Computed values

1. monoclinic Na7Ag5Sb4O16 (P2, #3): SevenNet-0 (machine-learned potential) bulk elastic modulus 54 GPa
2. Y6Ni6Al2Ga (Immm): PET-OMat-S (machine-learned potential) bulk elastic modulus 89 GPa
3. rhombohedral Rb4BeP2 (R-3m, #166): DFT (PBEsol) bulk elastic modulus 17 GPa
4. SrNi2Ga2 (I4/mmm): DFT (PBEsol) bulk elastic modulus 66 GPa